According to r2SCAN+D3(BJ)-ATM, the (0001) surface of Cu3Al [P63/mmc] (8.4 Å film) has an electron work function of 4.79 eV. At the r²SCAN level, the (10-10) surface of WNi2 [P6/mmm] (7.0 Å film) shows an electron work function of 4.92 eV. According to BLYP, the (001) surface of Ba$_2$Cu$_4$Zn$_5$ [C2/m] (film thickness 18.7 Å) has an electron work function of 1.99 eV. According to GGA-PBEsol, the (001) surface of Ta$_2$RuPt [C2/m] (film thickness 14.5 Å) has an electron work function of 4.36 eV. According to LDA, the (311) surface of Po [Pm$\bar{3}$m] (film thickness 6.0 Å) (remark: doubtful) has an electron work function of 5.04 eV. At the r²SCAN level, the (11$\bar{2}$0) surface of SrRhAs [P6$_3$/mmc] (film thickness 4.2 Å) shows an electron work function of 3.34 eV. At the BEEF-vdW level, the (11$\bar{2}$0) surface of Mg$_3$Ni$_2$In$_2$ [R$\bar{3}$m] (film thickness 11.2 Å) shows an electron work function of 4.30 eV. According to GGA-PBEsol, the (010) surface of NpPt [Cmcm] (film thickness 5.1 Å) has an electron work function of 3.08 eV.